| Compound | Symmetry | Case | Method | sum of As atomic spin populations [electrons] | sum of Cr atomic spin populations [electrons] | sum of Ga atomic spin populations [electrons] |
|---|---|---|---|---|---|---|
| zinc-blende GaAs | F-43m | Cr on Ga's site, charge 0, spin 3/2, about C3v symmetry | r2SCAN on HSE06 geometries | -0.52 | 3.42 | 0.10 |